HSE06 with spin–orbit coupling predicts that BaMg2P2 (P-3m1, no. 164) has a carrier concentration n = p in the undoped material at 900 K of 2.6e+15 cm⁻³.
r2SCAN with spin–orbit coupling gives mobile holes (h⁺) in TiRhBi (F-43m, no. 216) (remark: The undoped crystal's own electrons and holes change the coefficient by 10 μV/K or more up to 10¹⁹ per cm³ at 900 K, and the second set's often at heavier doping and lower temperature too. Those values hang on the gap, and on giving electrons and holes the same relaxation time) a peak relaxation-time-normalized power factor at room temperature of 11 ×10¹⁰ W/(m K² s), a peak relaxation-time-normalized power factor at 600 K of 40 ×10¹⁰ W/(m K² s) and a peak relaxation-time-normalized power factor at 900 K of 75 ×10¹⁰ W/(m K² s).
r²SCAN gives primitive tetragonal YRh4B4 a per-axis rms displacement of Y atoms from equilibrium at 0 K of 0.039 Å, a per-axis rms displacement of Rh atoms from equilibrium at 0 K of 0.034 Å and a per-axis rms displacement of B atoms from equilibrium at 0 K of 0.063 Å.
r2SCAN+rVV10 gives CuPt-ordered In0.5Ga0.5As (remark: without LO-TO splitting) an ω_max(Γ) of 252 cm^-1.
r²SCAN gives the inner-shell 2p electrons of Co atoms in Co3NiSi8 (Pm-3m, no. 221) (reference: CoTe2, in space group 164) a binding energy relative to the Fermi level of 778.61 eV, a core-level shift of 0.55 eV, an initial-state contribution to the binding energy shift of 0.41 eV and a screening contribution to ΔEB of 0.14 eV.
r2SCAN+rVV10 gives Ca2SnTe3 (Immm) (at 300 K) a grain-interior phonon thermal conductivity parallel to a at 100 nm grain size of 1.8 W/m-K, a phonon thermal conductivity in the b direction inside one 100 nm grain of 3.2 W/m-K and a phonon thermal conductivity in the c direction inside one 100 nm grain of 1.5 W/m-K.
r²SCAN gives LaAgOSe (P4/nmm, no. 129) a vibrational contribution to the free energy at 50 K of 31 meV per atom, a vibrational contribution to the free energy at 100 K of 26 meV per atom, a vibrational contribution to the free energy at 200 K of 3 meV per atom, a vibrational contribution to the free energy at 298 K of -30 meV per atom, a vibrational contribution to the free energy at 600 K of -173 meV per atom and a vibrational contribution to the free energy at 1000 K of -423 meV per atom.
r2SCAN with spin–orbit coupling gives mobile holes (h⁺) in CaLaAgF6 (P3, no. 143) (remark: The holes are so heavy that they may hop rather than move in bands, which the calculation assumes) a Seebeck coefficient α for a doping density of 1e+18/cm³ at 900 K of 850 μV/K, a Seebeck coefficient α for a doping density of 1e+19/cm³ at 900 K of 651 μV/K, a Seebeck coefficient α for a doping density of 1e+20/cm³ at 900 K of 453 μV/K and a Seebeck coefficient α for a doping density of 1e+21/cm³ at 900 K of 253 μV/K.
r2SCAN with spin–orbit coupling predicts that holes in Na5H7Se4O18 (P-1) (remark: The holes are so heavy that they may hop rather than move in bands, which the calculation assumes) has a peak relaxation-time-normalized power factor at room temperature of 7.5 ×10¹⁰ W/(m K² s), a peak relaxation-time-normalized power factor at 600 K of 6.3 ×10¹⁰ W/(m K² s) and a peak relaxation-time-normalized power factor at 900 K of 5.4 ×10¹⁰ W/(m K² s).
r2SCAN+rVV10 and r2SCAN predicts that orthorhombic GeS2 (Fdd2, no. 43) has an elastic constant C44 of 7.6 GPa, an elastic constant C55 of 20.4 GPa and an elastic constant C66 of 17.8 GPa.
r²SCAN predicts that Ag2AlBSe4 (I-4) has a high-frequency dielectric constant of 7.03, an ε0 − ε∞ of 2.42, a refractive index (RI) of 2.65, a birefringence magnitude of 0.090, a normal-incidence reflectivity from ε∞ of 0.204 and an electronic part of the polarisability (αel) of 27.9 Å³ per formula unit.
r2SCAN with spin–orbit coupling predicts that electrons in K2Pt(IO3)6 (R-3) (remark: The electrons are so heavy that they may hop rather than move in bands, which the calculation assumes) has a peak relaxation-time-normalized power factor at room temperature of 3.6 ×10¹⁰ W/(m K² s), a peak relaxation-time-normalized power factor at 600 K of 3.1 ×10¹⁰ W/(m K² s) and a peak relaxation-time-normalized power factor at 900 K of 3.6 ×10¹⁰ W/(m K² s).
r2SCAN+rVV10 gives orthorhombic Ga2Se3 (Imm2) (at 300 K) a grain-interior phonon thermal conductivity parallel to a at 100 nm grain size of 7.8 W/m-K, a phonon thermal conductivity in the b direction inside one 100 nm grain of 3.2 W/m-K and a phonon thermal conductivity in the c direction inside one 100 nm grain of 2.8 W/m-K.
HSE06 predicts that Ag2HfS3 (Cmce, no. 64) has a high-frequency dielectric constant of 7.97, a refractive index (RI) of 2.82, a birefringence magnitude of 0.164, a normal-incidence reflectivity from ε∞ of 0.227 and an electronic part of the polarisability (αel) of 20.4 Å³ per formula unit.
r²SCAN predicts that GaVO4 (C2/m, no. 12) has a mean Ga on-site force constant of 284 N/m, a mean V on-site force constant of 600 N/m and a mean O on-site force constant of 257 N/m.
r²SCAN gives BiSc2SbO8 (Cmmm, no. 65) (remark: without LO-TO splitting) an ω_max(Γ) of 739 cm^-1.
HSE06 with spin–orbit coupling predicts that ordered Ba0.5Sr0.5As (P-62m, no. 189) has an intrinsic Seebeck coefficient at 600 K of -392 μV/K and an intrinsic Seebeck coefficient at 900 K of -351 μV/K.
r²SCAN gives YScSi2O7 (C2, no. 5) (evaluated at temperature T = 600 K) a frequency at 50% cumulative lattice thermal conductivity of 79 cm^-1 and a frequency at 90% cumulative lattice thermal conductivity of 354 cm^-1.
r2SCAN+U predicts that NaFeMo2O8 (C2/c, no. 15) (evaluated at temperature T = 300 K) has a frequency at 50% cumulative lattice thermal conductivity of 58 cm^-1 and a frequency at 90% cumulative lattice thermal conductivity of 320 cm^-1.
r2SCAN+rVV10 gives Sr3Se2S (P-3m1) (at 600 K) a frequency ω at which the normalized cumulative κL of 100 nm grains reaches 50% of 75 cm^-1 and a frequency ω at which the normalized cumulative κL of 100 nm grains reaches 90% of 120 cm^-1.
r²SCAN gives Al5C3N (P6_3/mmc, no. 194) (evaluated at temperature T = 600 K) a cubic anharmonic force as a percentage of the harmonic force at classical thermal displacements of 17, a percentage contribution of four-phonon processes to the scattering of heat-carrying phonons of 8 and a percentage contribution of tunneling to thermal conductivity of 11.
r2SCAN with spin–orbit coupling predicts that mobile holes (h⁺) in CdSeO4 (Pmn2_1, no. 31) has a peak relaxation-time-normalized power factor at room temperature of 25 ×10¹⁰ W/(m K² s), a peak relaxation-time-normalized power factor at 600 K of 37 ×10¹⁰ W/(m K² s) and a peak relaxation-time-normalized power factor at 900 K of 40 ×10¹⁰ W/(m K² s).
r²SCAN predicts that Sr3MnN3 (Cmcm) (at 300 K) has a cubic anharmonic force as a percentage of the harmonic force at classical thermal displacements of 16, a percentage contribution of four-phonon processes to the scattering of heat-carrying phonons of 9 and a percentage contribution of tunneling to thermal conductivity of 5.
HSE06 with spin–orbit coupling predicts that CdZnSeS (R3m) has an intrinsic a-axis thermopower at 900 K of -447 μV/K and an intrinsic Seebeck coefficient along the c axis at 900 K of -870 μV/K.
r2SCAN+rVV10 gives Ag2GaAlTe4 (I-4, no. 82) a per-axis rms displacement of Ag atoms from equilibrium at 0 K of 0.053 Å, a per-axis rms displacement of Ga atoms from equilibrium at 0 K of 0.047 Å, a per-axis rms displacement of Al atoms from equilibrium at 0 K of 0.055 Å and a per-axis rms displacement of Te atoms from equilibrium at 0 K of 0.042 Å.
r²SCAN predicts that Sc3CoC4 (Immm, no. 71) (remark: without LO-TO splitting) has an ω_max(Γ) of 1065 cm^-1.
HSE06 with spin–orbit coupling gives mobile holes (h⁺) in rock-salt NaCl (Fm-3m, no. 225) a Seebeck coefficient α for a doping density of 1e+18/cm³ at 600 K of 813 μV/K, a Seebeck coefficient α for a doping density of 1e+19/cm³ at 600 K of 615 μV/K, a Seebeck coefficient α for a doping density of 1e+20/cm³ at 600 K of 418 μV/K and a Seebeck coefficient α for a doping density of 1e+21/cm³ at 600 K of 235 μV/K.
HSE06 with spin–orbit coupling predicts that ordered Mg0.25Cd0.75O (Cmmm, no. 65) has an intrinsic Seebeck coefficient at 900 K of -377 μV/K.
r2SCAN+U predicts that CaMn2F6 (P4_2/mnm, no. 136) has a magnetic moment per atom of 0.00 Bohr magnetons per atom.
r2SCAN+U predicts that V2Si2O7 (P-1, no. 2) (evaluated at temperature T = 600 K) has a κL along a of 3.9 W/m-K, a κL along b of 4.0 W/m-K and a lattice thermal conductivity along [001] of 3.9 W/m-K.
r²SCAN predicts that Zr2ON2 (P1) has a max. polar LO freq. of 769 cm^-1.
r2SCAN with spin–orbit coupling gives mobile holes (h⁺) in paraelectric LiNbO3 (R-3c, no. 167) a Seebeck coefficient α for a doping density of 1e+18/cm³ at 900 K of 911 μV/K, a Seebeck coefficient α for a doping density of 1e+19/cm³ at 900 K of 713 μV/K, a Seebeck coefficient α for a doping density of 1e+20/cm³ at 900 K of 515 μV/K and a Seebeck coefficient α for a doping density of 1e+21/cm³ at 900 K of 320 μV/K.